a-InGaZnO4 (cooling rate 3 K/ps), O atom (bonded to 1 In, 1 Ga and 2 Zn at 1.88 to 2.29 Å), defect-free, quenched sample 3; LAK on r2SCAN geometries (remark: such values missed their lab check; a learned potential made the glass); C_Q(¹⁷O): 3.57 MHz